Calculated properties

Zn3MgSb3 (R-3) / r2SCAN / mean Bader charge (Mg) 1.58 e / mean Bader charge (Zn) 0.31 e / mean Bader charge (Sb) -0.83 e
Cu2HgSiTe2Se2 (C2) / r2SCAN+rVV10 / mean Bader charge (Cu) 0.32 e / mean Bader charge (Hg) 0.28 e / mean Bader charge (Si) 1.42 e / mean Bader charge (Te) -0.34 e / mean Bader charge (Se) -0.84 e
Mg4P6N12Se (I-43m) / r2SCAN / mean Bader charge (Mg) 1.72 e / mean Bader charge (P) 3.66 e / mean Bader charge (N) -2.27 e / mean Bader charge (Se) -1.64 e
TcSe3O4 (Pm) / r2SCAN+rVV10 / mean Bader charge (Tc) 2.57 e / mean Bader charge (Se) 0.28 e / mean Bader charge (O) -0.85 e
CuRh4Sc5 (P4/mmm) / r2SCAN / mean Bader charge (Sc) 1.56 e / mean Bader charge (Rh) -1.62 e / mean Bader charge (Cu) -1.32 e
PuInKCl5 (P-1) / r2SCAN+U / mean Bader charge (K) 0.88 e / mean Bader charge (In) 0.80 e / mean Bader charge (Pu) 2.06 e / mean Bader charge (Cl) -0.75 e
CeY2UO8 (Pmmm) / r2SCAN / mean Bader charge (Ce) 2.40 e / mean Bader charge (Y) 2.27 e / mean Bader charge (U) 2.99 e / mean Bader charge (O) -1.24 e
SnMn15O24 (R-3) / r2SCAN+U / mean Bader charge (Mn) 1.81 e / mean Bader charge (Sn) 2.57 e / mean Bader charge (O) -1.24 e
Rh7In3 (C2/m) / r2SCAN / mean Bader charge (Rh) -0.33 e / mean Bader charge (In) 0.76 e
Ga4HfSc (Immm) / r2SCAN / mean Bader charge (Sc) 1.41 e / mean Bader charge (Hf) 1.27 e / mean Bader charge (Ga) -0.67 e
PdCeCsS3 (P21/m) / r2SCAN+rVV10 / mean Bader charge (Cs) 0.81 e / mean Bader charge (Ce) 1.92 e / mean Bader charge (Pd) 0.18 e / mean Bader charge (S) -0.97 e
Ta2Pd8Ga (Immm) / r2SCAN / mean Bader charge (Ta) 1.61 e / mean Bader charge (Pd) -0.48 e / mean Bader charge (Ga) 0.63 e
AlZn4Mg2Ba (R-3m) / r2SCAN / mean Bader charge (Ba) 1.21 e / mean Bader charge (Mg) 1.44 e / mean Bader charge (Zn) -1.08 e / mean Bader charge (Al) 0.22 e
Pt4BaB (Pnma) / r2SCAN / mean Bader charge (Ba) 1.32 e / mean Bader charge (Pt) -0.44 e / mean Bader charge (B) 0.43 e
Ba4SrMg5 (P4/mmm) / r2SCAN / mean Bader charge (Ba) 0.90 e / mean Bader charge (Sr) 1.13 e / mean Bader charge (Mg) -0.95 e
Hg7Ag2P8I6 (C2/m) / r2SCAN+rVV10 / mean Bader charge (Ag) 0.37 e / mean Bader charge (Hg) 0.33 e / mean Bader charge (P) -0.05 e / mean Bader charge (I) -0.43 e
Pt9ZrSc2 (P4/mmm) / r2SCAN / mean Bader charge (Sc) 1.72 e / mean Bader charge (Zr) 1.95 e / mean Bader charge (Pt) -0.60 e
In2CuNaTe4 (I-4) / r2SCAN+rVV10 / mean Bader charge (Na) 0.81 e / mean Bader charge (Cu) 0.25 e / mean Bader charge (In) 0.82 e / mean Bader charge (Te) -0.68 e
Y2LiNaCl8 (Cmmm) / r2SCAN+rVV10 / mean Bader charge (Na) 0.88 e / mean Bader charge (Li) 0.92 e / mean Bader charge (Y) 2.19 e / mean Bader charge (Cl) -0.77 e
SnZn2Mg6 (Immm) / r2SCAN / mean Bader charge (Mg) 1.34 e / mean Bader charge (Zn) -2.55 e / mean Bader charge (Sn) -2.95 e
Al3Mn2Ti3 (Immm) / r2SCAN / mean Bader charge (Ti) 0.86 e / mean Bader charge (Mn) -0.57 e / mean Bader charge (Al) -0.48 e
Al6Ru5 (Immm) / r2SCAN / mean Bader charge (Ru) -2.34 e / mean Bader charge (Al) 1.95 e
Zn2Ir7La3 (R-3m) / r2SCAN / mean Bader charge (La) 1.55 e / mean Bader charge (Ir) -0.76 e / mean Bader charge (Zn) 0.34 e
Y4As3P (Cmmm) / r2SCAN / mean Bader charge (Y) 1.84 e / mean Bader charge (As) -1.82 e / mean Bader charge (P) -1.89 e